Simulation summary

Task: estimate the HSE06 result for B on Si's site next to P on Si's site in HfSiO4 (space group I41/amd) (remark: some electrons of B_Si–P_Si(-4) may be the host's own; B_Si–P_Si(-4) may not be converged).
Answer: metastable E(−4/−3) - E$_{VBM}$ 5.92 eV and metastable E$_{CBM}$ - E(−4/−3) 1.32 eV

Q: What does HSE06 give for the (101) surface of AgAlSeS (space group I212121) (ending in Ag over S, from the bulk band edges)?
A: The EA is 3.71 eV.

Q: What does HSE06 give for O on P's site in InSiP3 (space group Pnma) (site 4c at 0.13 0.25 0.1)?
A: The E(0/+1) - E$_{VBM}$ is 0.49 eV and the E$_{CBM}$ - E(0/+1) is 0.01 eV.

Task: estimate the r2SCAN result for the (112) surface of Zr6ON2 (space group Pnnm) (ending in Zr over Zr and N).
Answer: work function φ 3.37 eV